DFT-HSE06 run on monoclinic HfO2, Ta_i center, net spin 1 μB at charge -2 and 0 μB at charge -3 (remark: one charge is never the lowest (negative U); the host also self-traps holes; such energies were too low in their lab check) finished: vertical emission energy for radiative hole capture at charge state -3 = 4.82 eV